Computed values

Ba1 Li2 S2 (space group I4/mmm) was studied in r2SCAN+rVV10, where its mass per unit volume equals 3.57 g/cc, its formation energy with respect to competing phases equals 14 meV/atom and its cohesive energy (E$_{coh}$) equals 4.20 eV/atom.

Co1 Ni7 Si8 (space group P$\bar{1}$) was studied in DFT (PBEsol), where its mass per unit volume equals 6.13 g/cc, its formation energy with respect to competing phases equals 5 meV/atom and its DOS at the Fermi level equals 0.24 per eV per atom.

Within DFT (r2SCAN), Al7 Be8 Cu1 N24 Si8 (space group P1) is found to have a mass per unit volume of 3.39 g/cc, a formation energy with respect to competing phases of 97 meV/atom and a cohesive energy (E$_{coh}$) of 5.72 eV/atom.

SrAg6Si2 (space group P4/mmm) was studied in DFT (r2SCAN), where its mass per unit volume equals 7.69 g/cc, its formation energy with respect to competing phases equals 26 meV/atom, its cohesive energy (E$_{coh}$) equals 3.30 eV/atom and its DOS at the Fermi level equals 0.27 per eV per atom.